First-principles data

orthorhombic perovskite CoNaF3 was studied in hybrid DFT (HSE06) (remark: not the ground state), where its theoretical bandgap equals 4.55 eV. CdPb3S2Se2(11-20) (R-3m) (4.2 Å film) was studied in SCAN+rVV10, where its VBM depth below vacuum equals 5.20 eV. V3C(110) (Cmcm) (8.4 Å film) was studied in DFT-PBEsol, where its γ_surf equals 3.62 J m⁻². A Mn-for-Cu substitution (site 1 of 2) in Cu2Yb (P6_3/mmc) (1 in 24) was studied in DFT (r2SCAN) (remark: doubtful), where its total magnetic moment per cell equals 4.343 μB. A neutral Mg vacancy in MgLa3O (Pm-3m) (40-atom cell) was studied in DFT (r2SCAN), where its near-Fermi-level density of states (DOS, window half-width ≈ 0.4 eV) equals 0.888 states/eV per atom. Within MACE-MPA-0 (machine-learned potential), a neutral Ge interstitial in Mn4GeS8 (R-3m) (26-atom cell, from the pure elements) (remark: doubtful: it relaxed to a cell whose proportions differ from the given one's by over 8%) is found to have an E_f of 0.52 eV. Within DFT-PBEsol, NbTaO5 (Pm) is found to have a lattice parameter along the a axis of 3.841 Å, a b of 3.855 Å and a c lattice constant of 6.775 Å. Within HSEsol, Sn2BaGe2 (I4/mmm) is found to have a near-Fermi-level density of states (DOS, window half-width ≈ 0.2 eV) of 0.349 states/eV per atom. Within HSE06+D3(BJ), a neutral S monovacancy (next to 2 Sn and 1 Zr) in SnZrS4 (C2/m) (36-atom cell) is found to have a theoretical maximum gap around the Fermi energy of 1.658 eV and a theoretical E_gap (HOMO-LUMO) of 0.000 eV. Within hybrid DFT (HSE06), H2PbAlO2F3 (P-1) is found to have a formation energy per atom of -2.33 eV per atom. Within hybrid DFT (HSE06), a neutral Mg monovacancy in Zn2Mg2CsAs3 (P-4m2) (32-atom cell, from the pure elements) (remark: doubtful: it includes the strain energy of another functional's geometry) is found to have an E_f of 3.14 eV. Within hybrid DFT (HSE06), Ga2AgInS4 (I4/m) is found to have a theoretical bandgap of 0.85 eV. The (11-20) surface of RbCaCl3 (R3c) (7.5 Å film) was studied in PET-OMat-S+D3(BJ) (machine-learned potential), where its γ_surf equals 0.34 J m⁻². A neutral Hg monovacancy (next to 1 S and 3 Se) in ordered HgS0.5Se0.5 (P3m1) (36-atom cell) was studied in DFT (r2SCAN), where its average outward displacement of the defect's nearest neighbors equals -0.267 Å and its maximum host-atom displacement Δr_max equals 0.300 Å. GaNaSi (P6_3/mmc) was studied in r2SCAN+D3(BJ), where its formation energy per atom equals -0.13 eV per atom. Within hybrid DFT (HSE06), a neutral Hg interstitial in ordered Cd0.125Hg0.5Zn0.375Te (Cmm2) (32-atom cell) is found to have a theoretical E_gap (HOMO-LUMO) of 0.000 eV. Within r2SCAN+rVV10, Hf2Sb(001) (I4/mmm) (14.2 Å film) is found to have a work function φ of 4.25 eV. Al2AgAu2Mg(11-20) (P-3m1) (9.0 Å film) was studied in HSE12, where its theoretical bandgap equals 0.00 eV. Ag4AuPd(100) (C2/m) (17.0 Å film) was studied in DFT (r2SCAN), where its γ_surf equals 1.10 J m⁻². Within DFT-PBEsol, the (100) surface of ThIrSi3 (I4mm) (8.5 Å film) is found to have a near-Fermi-level density of states (DOS, window half-width ≈ 0.2 eV) of 0.344 states/eV per atom. A (10-10) film of La6GaSn2 (about 7 Å thick (on the ordered crystal's own axes), with Sc for the outermost La) was studied in DFT-PBEsol, where its near-Fermi-level density of states (DOS, window half-width ≈ 0.2 eV) equals 1.133 states/eV per atom. An O-for-F substitution in LiF (I4/mmm) (under -1.6% of biaxial strain in the (001) plane, 12.5% O) was studied in DFT-PBEsol (remark: doubtful: the cells may differ in a second way, such as a distortion that only some of them made, so their differences needn't come from the stated change), where its average distance from the dopant site to its 6 nearest neighbors equals 2.004 Å. Within DFT-PBEsol, the (001) surface of BaPdSn (P213) (3.5 Å film) is found to have a γ_surf of 0.80 J m⁻². Within DFT-PBEsol, a Ti-for-Sn substitution in rock-salt SnTe (Fm-3m) (1 in 16) is found to have a total magnetic moment per cell of 1.963 μB and a maximum site-projected spin moment of 1.363 μB. NiCoFe10 (P-1) was studied in DFT-PBEsol (remark: doubtful: it relaxed to a cell whose proportions differ from the given one's by over 8%), where its near-Fermi-level density of states (DOS, window half-width ≈ 0.4 eV) equals 0.915 states/eV per atom, its spin polarisation near the Fermi level equals -8.24 %, its G_Hill equals 90.15 GPa, its modulus of elasticity (Hill average) equals 232.7 GPa, its maximum zone-centre phonon frequency ω_max of the modelled cell equals 319.9 cm^-1 and its maximum site-projected spin moment equals 2.508 μB. Within DFT (r2SCAN), RuTi3(010) (Immm) (8.9 Å film) is found to have a work function φ of 4.55 eV. The neutral H interstitial in ScLa3O (Pm-3m) (35-atom cell) was studied in DFT (r2SCAN), where its near-Fermi-level density of states (DOS, window half-width ≈ 0.4 eV) equals 0.916 states/eV per atom. Within r2SCAN+rVV10, cotunnite-type MnF2(001) (Pnma) (13.7 Å film) (remark: not the ground state) is found to have a maximum site-projected spin moment of 4.413 μB. Within hybrid DFT (HSE06), a P-for-Te substitution (site 2 of 2) in Y4SiSbTe2 (P2/m) (25% P) is found to have a near-Fermi-level density of states (DOS, window half-width ≈ 0.4 eV) of 0.165 states/eV per atom. A Rh-for-Os substitution in OsLi4H6 (R-3c) (1 in 4) was studied in r2SCAN+rVV10, where its energy of substitution equals 0.71 eV. ordered Mg0.5Hg0.5Se(100) (Pna2_1) (11.1 Å film) was studied in DFT-PBEsol, where its CBM depth below vacuum equals 4.51 eV. CoNb8 (I4/mmm) was studied in DFT-PBEsol, where its theoretical bandgap equals 0.00 eV.